DFT results

According to GGA-PBE, B2 NiGa (Pm-3m, #221) has a ρ of 8.582 g/cm3, a mean NN distance of 2.527 angstrom, a lattice parameter a of 2.918 angstrom and a ⟨dNN⟩ (Ga site, 8-fold coordination) of 2.527 angstrom. Experiment gives it a = 2.89 Å (CsCl type).